DFT results

[DFT-r2SCAN] AgHf4Zn (space group P4/mmm): modulus of elasticity in shear = 64 GPa, E = 164 GPa
[DFT-r2SCAN] BaKNi4P4 (space group Cmmm): modulus of elasticity in shear = 36 GPa, E = 92 GPa
[DFT-r2SCAN] Co8Rh15MoS32 (space group R-3m): modulus of elasticity in shear = 50 GPa, E = 129 GPa
[DFT-r2SCAN] PuSi2 (space group P6/mmm): modulus of elasticity in shear = 66 GPa, E = 163 GPa